Calculations on the Σ11 (113)[1-10] symmetric tilt grain boundary in CsCl-type IrAl with r²SCAN (remark: not checked against measurements) yield a GB energy of 1.444 J m⁻² and an interfacial excess volume per unit area of 0.50 angstrom.

With RPBE, we obtain for the twin boundary on (41-52) in WC-type TaN (remark: not checked against measurements; a lower structure may exist) a GB energy of 2.818 J m⁻².

With PBEsol, we obtain for the Σ9 (111)/(-1-15)[1-10] asymmetric tilt grain boundary in bcc Ta (remark: the same calculation in r2SCAN missed its lab check; may depend on the cell's size) a GB energy of 1.456 J m⁻².

Calculations on the Σ41 (910)[001] symmetric tilt grain boundary in fcc Rh with PBEsol (remark: the same calculation in r2SCAN missed its lab check) yield a GB energy of 1.605 J m⁻².